[r2SCAN-D4//ωB97X-D3(BJ)] gas-phase ion-pair formation e⁻ + MoOCl(OEt) → MoO(OEt)⁺ + Cl⁻ + e⁻ (remark: not checked against measurements): 0 K thermochemical limit for the reaction = 8.44 eV
[r2SCAN-D4//ωB97X-D3(BJ)] formation of the H2CS⁺/H⁻ ion pair in electron collisions with free CH2SH molecules, parent molecule: sulfanylmethyl radical (remark: not checked against measurements): 0 K thermochemical limit for the reaction = 10.55 eV
[RPBE//r2SCAN+rVV10] clean Si(001) 2×1, reaction SiH3Cl(g) → SiH2Cl* + H* (dissociative adsorption) at neighbouring atoms of two dimers in one row (bare Si and bare Si), periodic surface cell, 2.36 nm² (remark: not checked against measurements): adsorption energy before reaction, E(adsorbed) − E(separated) = -0.02 eV
[HSE06] α-Al2O3 (R-3c), Ge on Al's site next to interstitial H, charge -1, spin 1/2, about C3 symmetry, nucleus: O with 4 Al at 1.88 to 1.99 Å and 1 H at 2.05 Å, 3.1 Å from the atom with the most spin, mean of 3 alike: principal component of A(¹⁷O) with the smallest absolute value = -5.00 MHz, oxygen-17 hyperfine interaction tensor eigenvalue with the middle absolute value = -5.10 MHz, principal component of A(¹⁷O) with the largest absolute value = -9.75 MHz, core contribution to the ¹⁷O Fermi contact term = 1.10 MHz
[CCSD(T)//ωB97X-D3(BJ)] gaseous SnMe(NH2)2, name: diamido(methyl)tin (remark: not checked against measurements): VIE = 7.10 eV, adiabatic ionization potential = 6.30 eV, E(neutral) − E(anion) with both at the neutral equilibrium geometry = 1.20 eV, adiabatic electron affinity = 1.89 eV, vertical detachment energy (VDE) of the anion = 2.57 eV
[r2SCAN with half a core hole] non-crystalline In–Ga–Zn oxide with [In]:[Ga]:[Zn] = 4:1:1, O atom (neighbours Ga at 1.79 Å (which has 4 O), In at 2.09 Å (5 O), In at 2.10 Å (6 O)), defect-free quenched configuration #2, spectral broadening 1 eV, measured ZnO peak used as the energy calibration standard (remark: such values missed their lab check; a learned potential made the glass): leading-edge position of the O K-edge XAS at σ_abs = 0.25 Mb = 532.18 eV, centroid energy of the O K-edge absorption spectrum between 528 and 548 eV = 539.13 eV, X-ray absorption peak energy E_p (O K edge, 1st of 3 peaks) = 535.0 eV, energy position of oxygen K-edge XANES peak 2 of 3 = 538.8 eV, O K-edge XANES peak position (peak 3 of 3) = 544.3 eV
[ωB97M-V//ωB97X-D3(BJ)] gas-phase dissociation Sn(nBu)Cl2⁻ → Sn(nBu)Cl⁻ + Cl (remark: not checked against measurements): 0 K dissociation energy = 4.45 eV
[r2SCAN on r2SCAN+rVV10 geometries] antipolar Pbca HfO2 (100) slab in vacuum (6 cation layers), indices based on a 10.0 × 5.2 × 5.0 Å unit cell, -3% in-plane biaxial strain, no adsorbates (remark: not checked against measurements; it may have no barrier to the lower form; only metastable): γ_surf (mean of both faces, relative to the equally strained crystal) = 2.11 J m-2, energy relative to the unstrained bulk monoclinic (P21/c) phase = 688.3 meV per cation, size of the vacuum-level shift from one face to the other = 0.00 eV
[r²SCAN] am-InGaZnO4, O atom (neighbours In at 2.07 Å (which has 5 O), Zn at 2.08 Å (4 O), In at 2.12 Å (5 O); 2.0 Å from the defect) at an O vacancy holding one H (charge -1; as H on metal; the missing O was bonded to 3 In and 1 Zn; nearest metals Zn at 1.5 Å, Zn at 1.7 Å, Zn at 1.8 Å, Zn at 2.4 Å and Zn at 3.2 Å) (remark: such values missed their lab check; a learned potential made the glass; metals trap two of the electrons, and in HSE06 such forms are almost never as stable as charge +1; includes a lasting rearrangement of the glass; the sign means little, as η is near 1): ¹⁷O NMR quadrupolar coupling parameter C_Q = -2.29 MHz, electric field gradient asymmetry parameter = 0.91
[HSE06 (partly with r2SCAN force constants) + T-matrix and Boltzmann transport] 4H-SiC (P63mc), Fe on C's site, 4H polytype, quasi-cubic (k) C site, charge +2, 2 unpaired electrons, Fe relaxed off the site, no free-carrier scattering, averaged over directions (remark: the same calculation in r2SCAN missed its lab check on dopants that give free carriers; the defect's scattering is probably a little low; leaves out scattering by the defect's spin or reorientation; may not be converged in the phonon mesh; from a small supercell, whose images affect the defect strongly): k_L (300 K, defect conc. 1e17 cm⁻³) = 468 W/m·K, k_L (300 K, defect conc. 1e18 cm⁻³) = 440 W/m·K, κ_L at 300 K with 1 × 10¹⁹ defects/cm³ = 325 W/m·K, κ_latt(300 K) at a defect concentration of 1×10²⁰ cm⁻³ = 164 W/m·K
[r2SCAN+rVV10] HCl-adsorbed bixbyite Y2O3(111) (6.2 HCl/nm², initially bare), 1.94 nm^2 surface supercell (remark: a rebuilt layer, which a real surface needn't reach; from a provisional projection): initial mean ICOHP of intact Y–O backbonds, surface Y later bonded to 1 added Cl = -3.66 eV, ⟨ICOHP⟩ of intact Y–O backbonds, after modification, surface Y with 1 added Cl = -3.28 eV
[rev-vdW-DF2] reaction IrCp(CO)2(g) + 5 NH3(g) → Ir(s) + 5 HCN(g) + 2 CO(g) + 15/2 H2(g) (remark: this method missed its lab check, putting depositions too far uphill): reaction energy without zero-point or thermal corrections = 11.22 eV, Gibbs free energy of reaction at 200 °C and 1 bar partial pressure of each gas = 3.89 eV, Gibbs free energy of reaction at 300 °C and 1 bar partial pressure of each gas = 2.74 eV, Gibbs free energy of reaction at 400 °C and 1 bar partial pressure of each gas = 1.58 eV
[r²SCAN] MgO (Fm-3m), Bi on Mg's site, charge +1: direction-independent on-site spring constant k of bismuth = 22.6 eV/Å²
[ωB97M-V/C-PCM//B3LYP-D4] aqueous cleavage of the B-O bond of B(OH)2-OSi(OH)3 (a cluster model of borosilicate glass) by water (helped by NH4⁺), associative pathway, 3 additional explicit waters, etchant concentration 1 mol/L (remark: this method missed its lab check; in ωB97M-V/SMD it lies below a neighboring minimum, so is no barrier from that side): Gibbs free energy of the second transition state (H transfer) relative to the separated reactants at 25 °C = 51.8 kJ mol⁻¹
[ωB97M-V//ωB97X-D3(BJ)] gaseous SnH2I, name: dihydridoiodotin: Sn 5p character of the excess-electron orbital in the relaxed anion = 49 %, Sn 5s character of the excess-electron orbital in the relaxed anion = 20 %, I 5p character of the excess-electron orbital in the relaxed anion = 16 %, H 1s character of the excess-electron orbital in the relaxed anion = 13 %, rms radius of the anion orbital holding the extra electron after geometry relaxation = 2.1 Å
[LC-ωPBE-D3(BJ)/SMD//B3LYP-D4] aqueous Si-N acid hydrolysis of SiH(OH)2-NHSiH3 (SiN cluster model) with H3O⁺, associative pathway, 3 additional explicit waters, etchant concentration 1 mol/L (remark: this method missed its lab check; the vibrations don't confirm a saddle; ωB97M-V's Si-N barriers are far below those from measured etch rates): free energy of activation ΔG_act (25 °C, max. rise from reactants or any prior minimum) = 43.1 kJ mol⁻¹, log10 of the Eyring rate constant per bond (s⁻¹) at 25 °C and 1 M etchant = 5.2